Computed values

compound; space group; case; functional; result
columbite CaNb₂O₆; -; (100)-oriented surface, a half-occupied layer of Ca termination above O, from the bulk band edges; r²SCAN; ionization energy 3.96 eV
MgCdTeSe; No. 160; cobalt-for-magnesium substitution (Co_Mg), under the most favorable growth conditions for the defect; r²SCAN+rVV10 with HSE06 band edges; formation energy (EF = Eg/2) 0.45 eV
Cu2CdSiSe4; Pmn21; (120) surface, ending in CuSe over CdSe and Se, from the bulk band edges; r²SCAN; ionization energy 4.85 eV
PtSeS; No. 166; -; r²SCAN+rVV10; calculated minimum direct band gap with spin-orbit coupling 0.92 eV